clean, distorted cubic TaN(100) surface, surface Ta atom (bonded to 5 N, and to C of the adsorbate; 0.6 Å below the adsorbate-free surface's top heavy atom; one of 2 alike) beside intact adsorbed CoCp2, coverage 0.65 × 10¹⁴ cm⁻² by r²SCAN ΔSCF on r²SCAN+rVV10 geometries (remark: its lab check passed, but had no case like this; the thin slab distorts; the surface is metastable, as it has a lower form; partly dissociated, with a bond stretched by over 18%; the slab is probably too thin, so it may be 0.4 eV off; its calibration, in a metal, may not carry over) → Ta 4f7/2 core-level binding energy relative to E_F (calibrated against one experimental peak) 23.82 eV
a bilayer of α-In2Se3-type In2S3 (fourfold side down) on α-In2Se3-type In2S3 (fourfold side up) in AcBbA BcCaB stacking, under a vertical pressure of 4 GPa, sites lettered from the bottom, anions in capitals by optB86b-vdW (remark: not checked against measurements; a layer's own planes slip at some shifts, so it may keep its form only by symmetry) → valence band maximum with respect to the top-surface vacuum level -7.190 eV, conduction-band minimum (CBM) measured from the upper-surface vacuum level -6.228 eV
gaseous SbO2, name: antimony dioxide by binary-encounter-Bethe (BEB) theory on Hartree-Fock orbitals with an ωB97M-V threshold (remark: this method missed its lab check) → maximum total electron-impact ionization cross section 7.07 Å²
α-Al2O3(0001) hydroxylated to 15.3 bridging OH/nm², reaction O-WF5* + H2O → O-WF4(OH)* + HF (co-reactant's ligand exchange; following O-H* + WF6 → O-WF5* + HF; the grafted W is bonded to one O of the surface), 1.37 nm² supercell by r²SCAN+rVV10 (remark: this method missed its lab check on barriers) → energy barrier relative to the adsorbed reactants 0.94 eV, transition state energy E_TS referenced to the non-interacting reactants 0.21 eV